First-principles data

Calculations on monoclinic CuCs4O4 [C2/m, No. 12] with r²SCAN (remark: the magnetic order is undecided) yield a max. atomic moment of 0.23 Bohr magnetons, a saturation magnetization of 0.05 T and a ferromagnetic stabilization energy relative to the lowest competing magnetic order of 0.0 meV per magnetic atom.
With r²SCAN, we obtain for monoclinic Ni4O5 [C2/m, No. 12] a max. atomic moment of 1.76 Bohr magnetons, a saturation magnetization of 0.27 T, a magnitude of the spin polarisation P at the Fermi energy of 99 % and a ferromagnetic stabilization energy relative to the lowest competing magnetic order of -143 meV per magnetic atom.
Calculations on orthorhombic Co2Cs2O5 [Cmce, No. 64] with r2SCAN+U yield a max. atomic moment of 2.78 Bohr magnetons, a saturation magnetization of 0.00 T and a ferromagnetic stabilization energy relative to the lowest competing magnetic order of -480 meV per magnetic atom.
With r2SCAN+U, we obtain for monoclinic Co5Na2I12 [P2/m, No. 10] (remark: the magnetic order is undecided) a max. atomic moment of 2.65 Bohr magnetons, a saturation magnetization of 0.00 T and a ferromagnetic stabilization energy relative to the lowest competing magnetic order of -1 meV per magnetic atom.
Calculations on cubic NiSr2PoO6 [Fm-3m, No. 225] with HSE06 yield a max. atomic moment of 1.70 Bohr magnetons and a saturation magnetization of 0.18 T.
With PBE, we obtain for monoclinic TaAlEu2O6 [C2/m, No. 12] a max. atomic moment of 6.65 Bohr magnetons, a saturation magnetization of 1.36 T and a ferromagnetic stabilization energy relative to the lowest competing magnetic order of 1 meV per magnetic atom.
With r2SCAN+U, we obtain for orthorhombic Fe3Ba4O7 [Immm, No. 71] a max. atomic moment of 3.40 Bohr magnetons, a saturation magnetization of 0.00 T and a ferromagnetic stabilization energy relative to the lowest competing magnetic order of -94 meV per magnetic atom.
With r2SCAN+rVV10, we obtain for rhombohedral MnCaLi3N3 [R-3, No. 148] a max. atomic moment of 1.61 Bohr magnetons, a saturation magnetization of 0.00 T and a ferromagnetic stabilization energy relative to the lowest competing magnetic order of -95 meV per magnetic atom.
Calculations on Zr5FeAl4 [Cm] with r²SCAN yield a max. atomic moment of 2.76 Bohr magnetons, a saturation magnetization of 0.00 T, a magnitude of the spin polarisation P at the Fermi energy of 0.0 % and a ferromagnetic stabilization energy relative to the lowest competing magnetic order of -39 meV per magnetic atom.
With r²SCAN, we obtain for Mg3V2O5 [P21/m] a max. atomic moment of 2.11 Bohr magnetons, a saturation magnetization of 0.00 T and a ferromagnetic stabilization energy relative to the lowest competing magnetic order of -291 meV per magnetic atom.
With PBE, we obtain for rhombohedral Mo2Cs3Cl9 [R3m, No. 160] a max. atomic moment of 1.38 Bohr magnetons, a saturation magnetization of 0.00 T and a ferromagnetic stabilization energy relative to the lowest competing magnetic order of -127 meV per magnetic atom.
Calculations on FeTa2VO8 [P2] with r2SCAN+U yield a max. atomic moment of 4.01 Bohr magnetons, a saturation magnetization of 0.00 T and a ferromagnetic stabilization energy relative to the lowest competing magnetic order of -14 meV per magnetic atom.
With PBE, we obtain for Hf2Cr3Fe [R-3m] a max. atomic moment of 0.82 Bohr magnetons, a saturation magnetization of 0.11 T, a magnitude of the spin polarisation P at the Fermi energy of 18 % and a ferromagnetic stabilization energy relative to the lowest competing magnetic order of 13 meV per magnetic atom.
Calculations on Pr2FeCrO6 [P21/c] with r²SCAN (remark: 4f moments left out) yield a max. atomic moment of 3.86 Bohr magnetons, a saturation magnetization of 0.20 T and a ferromagnetic stabilization energy relative to the lowest competing magnetic order of -57 meV per magnetic atom.
When ThMn2Si2 (I4/mmm) is measured, the ordered moment is 1.75 μB (tetragonal, for Mn). With r²SCAN, we obtain for ThMn2Si2 [I4/mmm] a max. atomic moment of 3.36 Bohr magnetons, a saturation magnetization of 0.00 T, a magnitude of the spin polarisation P at the Fermi energy of 0.0 % and a ferromagnetic stabilization energy relative to the lowest competing magnetic order of -107 meV per magnetic atom.
Calculations on cubic Ni6MnMg [Fm-3m, No. 225] with r²SCAN yield a max. atomic moment of 3.44 Bohr magnetons, a saturation magnetization of 0.82 T, a magnitude of the spin polarisation P at the Fermi energy of 29 % and a ferromagnetic stabilization energy relative to the lowest competing magnetic order of 64.3 meV per magnetic atom.